Computed values

With DFT (r2SCAN), we obtain for Ir incorporated on the Ga sublattice (IrGa) in cubic gallium(III) arsenide (neutral) (remark: rough, as its electronic state depends on the k-points; rough, as its distortion may be an artifact of one k-point) an Ir displacement from the ideal lattice site of 0.20 Å.